Computed values

Within GGA-PBEsol, the band of the bend of SiH bonded to C and two Si (mixed with the C-Si stretch of SiH3 bonded to C; skeletal bend at C bonded to four Si; the higher in wavenumber of 2 such; one mode per cell) at the reacting site after the step SiH4(g) → SiH3* + H* (at the two atoms of one dimer (bare Si and bare C)) on bare Si(001) slab with the (2×1) reconstruction (2.4 nm² cell) (remark: not checked against measurements; the product may have lower forms) is found to have an absolute IR intensity A per cell (E-field perpendicular to the surface) of 26 km/mol.
The band of the antisymmetric C-H stretch of CH2 bonded to C and Si (mixed with the antisymmetric C-H stretch of CH2 bonded to two C; one mode per cell) at the reacting site after the step O-H* + Si(nPr)Cl3 → O-Si(nPr)Cl2* + HCl on a-SiO2 (4.1 OH/nm²) (1.5 nm² cell) was studied in GGA-PBEsol (remark: not checked against measurements; one small patch, and a learned potential made the glass; the product may have lower forms), where its absolute IR intensity A per cell (E-field perpendicular to the surface) equals 1.9 km/mol.